Within r2SCAN+rVV10, Rh$_3$Cu$_2$Sb (P-3m1, No. 164) is found to have a B$_0$ of 210 GPa.
Within DFT-r2SCAN, the La$_3$Ni$_4$Ga$_4$(100) surface (I-43m, No. 217) is found to have a surface energy σ of 1.40 J/m².
Ga$_7$AlP$_8$ (F-43m, No. 216) was studied in an optimally tuned hybrid with spin-orbit coupling, where its calculated energy band gap equals 2.39 eV.
Within DFT-r2SCAN, V15FeC8 (Cm) is found to have an E$_{form}$ of -0.50 eV per atom.
Within r2SCAN+rVV10, the Sn$_2$As$_2$Te$_5$(0001) surface (P-3m1, No. 164) is found to have a depth of the conduction band minimum below the vacuum level in semilocal DFT of 4.46 eV and an IE (semilocal DFT) of 4.58 eV.
Within DFT-r2SCAN, MnCoRu$_{14}$ (P4/mmm, No. 123) is found to have a net magnetization of 0.00 Bohr magnetons per atom.
the Ni$_2$ZnSb(110) surface (Fm-3m, No. 225) was studied in DFT-r2SCAN (remark: on (110), N next to Zn, H to Ni), where its kinetic barrier to dissociative adsorption of NH$_3$ gas with the r2SCAN meta-GGA equals 0.60 eV, its ΔE‡_diss(NH$_3$*, r²SCAN) equals 1.30 eV and its r²SCAN transition state energy for dissociative chemisorption of NH$_3$ equals 0.6 eV.
Within DFT-r2SCAN, HgBe$_2$Se$_3$ (Fdd2, No. 43) (spin polarisation off) is found to have a cell volume per atom of 20.6 Å3/atom.